| compound | space group | case | theory | result |
|---|---|---|---|---|
| PtAu2Sn3 | R-3c, no. 167 | - | r²SCAN | G 29.9 GPa; modulus of elasticity in tension 81.8 GPa; Poisson's ratio σ 0.37; density ρ 12 g/cm^3; modulus of hydrostatic compression 103 GPa; universal anisotropy factor AU 0.63 |
| C5H9CuNO5 | P-1, no. 2 | - | r²SCAN+rVV10 | average partial charge on nitrogen by Bader partitioning -1.30 e; average partial charge on hydrogen by Bader partitioning 0.07 e; average partial charge on copper by Bader partitioning 1.21 e; average partial charge on carbon by Bader partitioning 1.10 e; average partial charge on oxygen by Bader partitioning -1.22 e |
| MnPt5Zn4 | P4/mmm, no. 123 | - | r²SCAN | largest magnetic moment from the spin density integrated over an atomic sphere 4.04 μ_B |
| NaAgIn2S4 | I-4, no. 82 | - | r²SCAN+rVV10 | volume 25.2 Å^3/atom |
| ScRu2Si | Cmcm, no. 63 | - | r²SCAN | L* value 76; CIE 1976 a* coordinate -1; CIELAB b* (+ yellow, − blue) 0.00; CIELAB chroma C* 1 |
| NbNi2B4 | Immm, no. 71 | - | r²SCAN | elastic stiffness C44 103 GPa; elastic stiffness C55 94.9 GPa; elastic stiffness C66 161 GPa |
| KLiInF5 | C2/c, no. 15 | - | r²SCAN | hole effective mass at 7° from the normal to the bc plane 4.4 m_e; hole effective mass along [010] 38 m_e |
| NiCuAu | Cmcm, no. 63 | - | r²SCAN | C_abs/V of a small sphere in water (400–700 nm) 19 μm²/μm³; C_abs/V of a small sphere in water (700–1350 nm) 4.7 μm²/μm³ |
| Y6Ag3Al | P2_1/m, no. 11 | - | r²SCAN | plasma frequency ωp 1.59 eV; root mean square (RMS) electron velocity on the Fermi surface 1.94 ×10⁵ m/s; ρ·λ 40.3 ×10⁻¹⁶ Ω m²; lowest Drude plasma frequency 1.44 eV; largest principal plasma frequency 1.67 eV; product of resistivity and electron mean free path along the most favourable axis 36.8 ×10⁻¹⁶ Ω m² |
| ScMg2CSb | P4/mmm, no. 123 | - | r²SCAN | number of 5p electrons per antimony atom in filled states 4.5; Sb 5p-band center vs. EF (occupied states) -3.00 eV |
| CsC8 | P6/mmm, no. 191 | - | r²SCAN | G 68.1 GPa; modulus of elasticity in tension 167 GPa; Poisson's ratio σ 0.23; density ρ 2.96 g/cm^3; modulus of hydrostatic compression 46.8 GPa; universal anisotropy factor AU 71 |
| TaNb6Ir | Cmmm, no. 65 | 193Ir Mössbauer spectroscopy | r²SCAN | Ir Mössbauer isomer shift with respect to iridium metal 1.46 mm/s |